Within HSE06 hybrid DFT, a Ga vacancy near the interface of pseudomorphic Al0.25Ga0.75N on GaN(0001) (6.1 Å into the Al0.25Ga0.75N from interface 2, the N face, (000-1), of GaN against Al0.25Ga0.75N, at a site bonded to 4 N) (remark: one site in one model; this method missed its lab check) is found to have a vertical level above valence band of GaN (charge -2 to -3) of 2.81 eV, a relaxation energy after the vertical transition (charge -2 to -3) of 0.73 eV, a vertical level above valence band of GaN (charge -3 to -2) of 1.52 eV, a relaxation energy after the vertical transition (charge -3 to -2) of 0.56 eV and a mass-weighted displacement ΔQ between the charge states (-2/-3) of 1.6 amu^½ Å. Al2SiO5/GaN(0001) interface with a nearby nitrogen vacancy (6.1 Å inside GaN from its N-polar (000-1) interface with Al2SiO5 (interface 2), bonded to 4 Ga) was studied in HSE06 hybrid DFT (remark: one site in one model; a metastable level; not converged with the cell's size; an unsure charge correction; this method missed its lab check; includes rebonding), where its vertical level above valence band of GaN (charge +3 to +2) equals 2.21 eV, its relaxation energy after the vertical transition (charge +3 to +2) equals 1.16 eV, its vertical level above valence band of GaN (charge +2 to +3) equals -0.09 eV, its relaxation energy after the vertical transition (charge +2 to +3) equals 1.15 eV and its mass-weighted displacement ΔQ between the charge states (+3/+2) equals 10.7 amu^½ Å. Within HSE06 hybrid DFT, an interface-adjacent O interstitial in the Al2O3/GaN(0001) heterostructure (5.1 Å into amorphous Al2O3 from interface 2 (N face, (000-1), of GaN against Al2O3), bonded to 2 Al + 1 O at charge 0 and to 3 Al at charge -2) (remark: one site in one model; a metastable level; the defect moves or rebonds away from this site; its depth differs with its charge; this method missed its lab check; includes rebonding) is found to have a vertical level above valence band of GaN (charge -1 to -2) of 3.63 eV, a relaxation energy after the vertical transition (charge -1 to -2) of 2.67 eV and a mass-weighted displacement ΔQ between the charge states (-1/-2) of 5.3 amu^½ Å. Within HSE06 hybrid DFT, a Ga vacancy near the interface of pseudomorphic Al0.5Ga0.5N on GaN(0001) (3.5 Å into the Al0.5Ga0.5N from interface 2, the N face, (000-1), of GaN against Al0.5Ga0.5N, at a site bonded to 4 N) (remark: one site in one model; a metastable level; a broken-symmetry spin state; this method missed its lab check) is found to have a vertical level above valence band of GaN (charge +1 to 0) of 0.91 eV, a relaxation energy after the vertical transition (charge +1 to 0) of 0.39 eV, a vertical level above valence band of GaN (charge 0 to +1) of 0.14 eV, a relaxation energy after the vertical transition (charge 0 to +1) of 0.38 eV and a mass-weighted displacement ΔQ between the charge states (+1/0) of 1.3 amu^½ Å. H interstitial near SiO2 on both polar faces of GaN (interface 1: amorphous SiO2 on the (0001) Ga-terminated face of GaN, site 1.8 Å into the SiO2, bonded to 1 O at q = +1, to 1 Si at q = -1) was studied in HSE06 hybrid DFT (remark: one site in one model; one charge is only metastable; includes a wider rearrangement of the stack; the H stays a proton, with its electrons on the stack's own atoms; its depth differs with its charge; this method missed its lab check; includes rebonding), where its vertical level above valence band of GaN (charge 0 to +1) equals 1.01 eV, its relaxation energy after the vertical transition (charge 0 to +1) equals 2.39 eV and its mass-weighted displacement ΔQ between the charge states (+1/0) equals 15.7 amu^½ Å.